{"formula": "amorphous Te50Ge31Se19", "xc": "r2SCAN+rVV10", "remark": "a learned potential made the glass; this method failed its lab check; its conductivities tend to be low", "vibrational thermal conductivity at 100 K in the Allen–Feldman model [W m⁻¹ K⁻¹]": 0.122, "vibrational thermal conductivity at 150 K in the Allen–Feldman model [W m⁻¹ K⁻¹]": 0.127, "vibrational thermal conductivity at 200 K in the Allen–Feldman model [W m⁻¹ K⁻¹]": 0.129, "vibrational thermal conductivity at 250 K in the Allen–Feldman model [W m⁻¹ K⁻¹]": 0.130, "vibrational thermal conductivity at 400 K in the Allen–Feldman model [W m⁻¹ K⁻¹]": 0.131, "vibrational thermal conductivity at 500 K in the Allen–Feldman model [W m⁻¹ K⁻¹]": 0.131}
{"formula": "amorphous Al2O3-SiO2-ZrO2 (33.6 mol% SiO2 and 32.2 mol% ZrO2, balance Al2O3)", "xc": "r2SCAN+rVV10", "remark": "a learned potential made the glass; this method failed its lab check; its conductivities tend to be low", "vibrational thermal conductivity at 600 K in the Allen–Feldman model [W m⁻¹ K⁻¹]": 1.23}
{"formula": "amorphous Si69Zn31 oxide", "xc": "r2SCAN+rVV10", "remark": "a learned potential made the glass; this method failed its lab check; its conductivities tend to be low", "vibrational thermal conductivity at 600 K in the Allen–Feldman model [W m⁻¹ K⁻¹]": 0.855}
{"formula": "amorphous Si0.49C0.4H0.11 (ρ = 2.428 g/cm³)", "xc": "r2SCAN+rVV10", "remark": "a learned potential made the glass; this method failed its lab check; its conductivities tend to be low", "vibrational thermal conductivity at 600 K in the Allen–Feldman model [W m⁻¹ K⁻¹]": 1.21}
{"formula": "amorphous Si0.4N0.35H0.25 (ρ = 2.564 g/cm³)", "xc": "r2SCAN+rVV10", "remark": "a learned potential made the glass; this method failed its lab check; its conductivities tend to be low", "vibrational thermal conductivity at 600 K in the Allen–Feldman model [W m⁻¹ K⁻¹]": 1.22}
{"formula": "amorphous Ta2O5-TiO2-Bi2O3 (35.7 mol% Ta2O5 and 7.1 mol% Bi2O3, balance TiO2)", "xc": "r2SCAN+rVV10", "remark": "a learned potential made the glass; this method failed its lab check; its conductivities tend to be low", "vibrational thermal conductivity at 600 K in the Allen–Feldman model [W m⁻¹ K⁻¹]": 0.912}
{"formula": "amorphous Ge28Sb27Te39Se6", "xc": "r2SCAN+rVV10", "remark": "a learned potential made the glass; this method failed its lab check; its conductivities tend to be low", "vibrational thermal conductivity at 600 K in the Allen–Feldman model [W m⁻¹ K⁻¹]": 0.166}
{"formula": "amorphous Si0.79N0.14H0.07 (ρ = 2.344 g/cm³)", "xc": "r2SCAN+rVV10", "remark": "a learned potential made the glass; this method failed its lab check; its conductivities tend to be low", "vibrational thermal conductivity at 100 K in the Allen–Feldman model [W m⁻¹ K⁻¹]": 0.413, "vibrational thermal conductivity at 150 K in the Allen–Feldman model [W m⁻¹ K⁻¹]": 0.553, "vibrational thermal conductivity at 200 K in the Allen–Feldman model [W m⁻¹ K⁻¹]": 0.634, "vibrational thermal conductivity at 250 K in the Allen–Feldman model [W m⁻¹ K⁻¹]": 0.684, "vibrational thermal conductivity at 400 K in the Allen–Feldman model [W m⁻¹ K⁻¹]": 0.750, "vibrational thermal conductivity at 500 K in the Allen–Feldman model [W m⁻¹ K⁻¹]": 0.768}
{"formula": "amorphous Al2O3-HfO2-Y2O3 (30.9 mol% Al2O3 and 16.2 mol% Y2O3, balance HfO2)", "xc": "r2SCAN+rVV10", "remark": "a learned potential made the glass; this method failed its lab check; its conductivities tend to be low", "vibrational thermal conductivity at 600 K in the Allen–Feldman model [W m⁻¹ K⁻¹]": 1.05}
{"formula": "amorphous Se79Si21", "xc": "r2SCAN+rVV10", "remark": "a learned potential made the glass; this method failed its lab check; its conductivities tend to be low", "vibrational thermal conductivity at 600 K in the Allen–Feldman model [W m⁻¹ K⁻¹]": 0.140}
{"formula": "amorphous In50Sn50 oxide", "xc": "r2SCAN+rVV10", "remark": "a learned potential made the glass; this method failed its lab check; its conductivities tend to be low", "vibrational thermal conductivity at 600 K in the Allen–Feldman model [W m⁻¹ K⁻¹]": 0.910}
{"formula": "amorphous Te63Ge37", "xc": "r2SCAN+rVV10", "remark": "a learned potential made the glass; this method failed its lab check; its conductivities tend to be low", "vibrational thermal conductivity at 600 K in the Allen–Feldman model [W m⁻¹ K⁻¹]": 0.142}
{"formula": "amorphous S35Si33Ge32", "xc": "r2SCAN+rVV10", "remark": "a learned potential made the glass; this method failed its lab check; its conductivities tend to be low", "vibrational thermal conductivity at 600 K in the Allen–Feldman model [W m⁻¹ K⁻¹]": 0.308}
{"formula": "amorphous Hf51Nb31Y18 oxide", "xc": "r2SCAN+rVV10", "remark": "a learned potential made the glass; this method failed its lab check; its conductivities tend to be low", "vibrational thermal conductivity at 100 K in the Allen–Feldman model [W m⁻¹ K⁻¹]": 0.414, "vibrational thermal conductivity at 150 K in the Allen–Feldman model [W m⁻¹ K⁻¹]": 0.572, "vibrational thermal conductivity at 200 K in the Allen–Feldman model [W m⁻¹ K⁻¹]": 0.691, "vibrational thermal conductivity at 250 K in the Allen–Feldman model [W m⁻¹ K⁻¹]": 0.777, "vibrational thermal conductivity at 400 K in the Allen–Feldman model [W m⁻¹ K⁻¹]": 0.917, "vibrational thermal conductivity at 500 K in the Allen–Feldman model [W m⁻¹ K⁻¹]": 0.961}
{"formula": "amorphous Ge45S55", "xc": "r2SCAN+rVV10", "remark": "a learned potential made the glass; this method failed its lab check; its conductivities tend to be low", "vibrational thermal conductivity at 100 K in the Allen–Feldman model [W m⁻¹ K⁻¹]": 0.202, "vibrational thermal conductivity at 150 K in the Allen–Feldman model [W m⁻¹ K⁻¹]": 0.227, "vibrational thermal conductivity at 200 K in the Allen–Feldman model [W m⁻¹ K⁻¹]": 0.240, "vibrational thermal conductivity at 250 K in the Allen–Feldman model [W m⁻¹ K⁻¹]": 0.247, "vibrational thermal conductivity at 400 K in the Allen–Feldman model [W m⁻¹ K⁻¹]": 0.256, "vibrational thermal conductivity at 500 K in the Allen–Feldman model [W m⁻¹ K⁻¹]": 0.258}
{"formula": "amorphous In0.75Zn0.25O1.375", "xc": "r2SCAN+rVV10", "remark": "a learned potential made the glass; this method failed its lab check; its conductivities tend to be low", "vibrational thermal conductivity at 100 K in the Allen–Feldman model [W m⁻¹ K⁻¹]": 0.462, "vibrational thermal conductivity at 150 K in the Allen–Feldman model [W m⁻¹ K⁻¹]": 0.602, "vibrational thermal conductivity at 200 K in the Allen–Feldman model [W m⁻¹ K⁻¹]": 0.696, "vibrational thermal conductivity at 250 K in the Allen–Feldman model [W m⁻¹ K⁻¹]": 0.760, "vibrational thermal conductivity at 400 K in the Allen–Feldman model [W m⁻¹ K⁻¹]": 0.854, "vibrational thermal conductivity at 500 K in the Allen–Feldman model [W m⁻¹ K⁻¹]": 0.881}
{"formula": "amorphous ZrO2-Ta2O5-HfO2 (22 mol% HfO2 and 15.6 mol% Ta2O5, balance ZrO2)", "xc": "r2SCAN+rVV10", "remark": "a learned potential made the glass; this method failed its lab check; its conductivities tend to be low", "vibrational thermal conductivity at 600 K in the Allen–Feldman model [W m⁻¹ K⁻¹]": 1.07}
{"formula": "amorphous Te47Ge31As12Se10", "xc": "r2SCAN+rVV10", "remark": "a learned potential made the glass; this method failed its lab check; its conductivities tend to be low", "vibrational thermal conductivity at 100 K in the Allen–Feldman model [W m⁻¹ K⁻¹]": 0.129, "vibrational thermal conductivity at 150 K in the Allen–Feldman model [W m⁻¹ K⁻¹]": 0.134, "vibrational thermal conductivity at 200 K in the Allen–Feldman model [W m⁻¹ K⁻¹]": 0.137, "vibrational thermal conductivity at 250 K in the Allen–Feldman model [W m⁻¹ K⁻¹]": 0.138, "vibrational thermal conductivity at 400 K in the Allen–Feldman model [W m⁻¹ K⁻¹]": 0.139, "vibrational thermal conductivity at 500 K in the Allen–Feldman model [W m⁻¹ K⁻¹]": 0.139}
{"formula": "amorphous Si67P23Al10 oxide", "xc": "r2SCAN+rVV10", "remark": "a learned potential made the glass; the cells have voids; this method failed its lab check; its conductivities tend to be low", "vibrational thermal conductivity at 100 K in the Allen–Feldman model [W m⁻¹ K⁻¹]": 0.432, "vibrational thermal conductivity at 150 K in the Allen–Feldman model [W m⁻¹ K⁻¹]": 0.598, "vibrational thermal conductivity at 200 K in the Allen–Feldman model [W m⁻¹ K⁻¹]": 0.714, "vibrational thermal conductivity at 250 K in the Allen–Feldman model [W m⁻¹ K⁻¹]": 0.798, "vibrational thermal conductivity at 400 K in the Allen–Feldman model [W m⁻¹ K⁻¹]": 0.950, "vibrational thermal conductivity at 500 K in the Allen–Feldman model [W m⁻¹ K⁻¹]": 1.01}
{"formula": "amorphous SnO2-Ga2O3-In2O3-ZnO (10.6 mol% Ga2O3, 10.6 mol% ZnO and 7.1 mol% In2O3, balance SnO2)", "xc": "r2SCAN+rVV10", "remark": "a learned potential made the glass; this method failed its lab check; its conductivities tend to be low", "vibrational thermal conductivity at 600 K in the Allen–Feldman model [W m⁻¹ K⁻¹]": 0.944}
{"formula": "amorphous Sb7Te79S14", "xc": "r2SCAN+rVV10", "remark": "a learned potential made the glass; this method failed its lab check; its conductivities tend to be low", "vibrational thermal conductivity at 600 K in the Allen–Feldman model [W m⁻¹ K⁻¹]": 0.148}
{"formula": "amorphous Al2O3-SiO2-HfO2 (30.7 mol% Al2O3 and 26.1 mol% HfO2, balance SiO2)", "xc": "r2SCAN+rVV10", "remark": "a learned potential made the glass; this method failed its lab check; its conductivities tend to be low", "vibrational thermal conductivity at 600 K in the Allen–Feldman model [W m⁻¹ K⁻¹]": 1.08}
{"formula": "amorphous HfO2-GeO2-Ta2O5 (24.3 mol% GeO2 and 10.5 mol% Ta2O5, balance HfO2)", "xc": "r2SCAN+rVV10", "remark": "a learned potential made the glass; this method failed its lab check; its conductivities tend to be low", "vibrational thermal conductivity at 600 K in the Allen–Feldman model [W m⁻¹ K⁻¹]": 0.881}
{"formula": "amorphous ZrO2-Bi2O3 (32.5 mol% Bi2O3, balance ZrO2)", "xc": "r2SCAN+rVV10", "remark": "a learned potential made the glass; this method failed its lab check; its conductivities tend to be low", "vibrational thermal conductivity at 600 K in the Allen–Feldman model [W m⁻¹ K⁻¹]": 0.755}